First-principles data

Crystal & Case & Theory & Remark & Hydrogen insertion energy referenced to H2 at 0 K, uncorrected [eV] \\
\hline
a shorted capacitor of polar (Pca21) Hf0.5Zr0.5O2 (001) between Ti-ended TiN(111) electrodes & 8 cation planes thick, ordered alloy, rock-salt TiN strained to fit the film, abrupt single-domain model, polarization counted from cubic fluorite, polarized from bottom to top, with one added H atom between cation planes 2 and 3 from the bottom, one per 79 Å², neutral cell & spin-polarized r²SCAN+rVV10 on geometries relaxed without spin & not checked against measurements; the defect may be spread over several sites; the film became distorted at an interface & 0.85 \\
short-circuited W(110)/Hf0.5Zr0.5O2(001)/W(110) capacitor with a polar Pca2_1 film & 8 cation planes thick, ordered alloy, bcc W strained to fit the film, abrupt single-domain model, polarization counted from cubic fluorite, polarized from bottom to top, with one added H atom between cation planes 1 and 2 from the bottom, one per 79 Å², neutral cell & PBEsol with a finer k-mesh on r²SCAN+rVV10 geometries & not checked against measurements & 0.73 \\